Calculations on the (10-10) surface of GaAl2P3 [P31m] (17.3 Å film) with HSEsol (remark: doubtful: it includes the strain energy of another functional's geometry) yield a γ_surf of 0.90 J m-2. Calculations on Y4Cu4O4Se3S [I4mm, no. 107] with DD-RSH-CAM yield a calculated band gap Eg of 3.04 eV. With vdW-DF, we obtain for a Pb dopant on a Sn site in Zn2SnSe4 [I-4, no. 82] (1 out of 5) (remark: doubtful: it includes the strain energy of another functional's geometry) a ΔE_sub of 0.71 eV. With MS1, we obtain for a (100) slab of AuAg2In [I-4m2, no. 119] (8.3 Å thick film) (remark: doubtful) an electronic density of states near the Fermi level (within about 0.2 eV) of 0.310 states/eV per atom. Calculations on a Mn dopant on a Cr site in CrCo7 [Fm-3m, no. 225] (1 out of 4) with r²SCAN+rVV10 yield an electronic density of states near the Fermi level (within about 0.4 eV) of 0.826 states/eV per atom, a near-EF spin polarization of -19.54 %, a total spin moment per cell of 57.52 Bohr magnetons and a largest on-site spin moment of 3.413 Bohr magnetons. With PBEsol, we obtain for a Pd dopant on a Ta site in Ta2Si [I4/mcm, no. 140] (1 out of 16) a ΔE_sub of 0.64 eV. With r2SCAN, we obtain for a (11-20) slab of MgYAlGe2 [P3m1, no. 156] (6.4 Å thick film) an ionisation energy of 4.27 eV. With v2-sregTM, we obtain for an Ag dopant on a Cu site in TiCuAl4 [I4/mmm, no. 139] (1 out of 4) an electronic density of states near the Fermi level (within about 0.4 eV) of 0.785 states/eV per atom.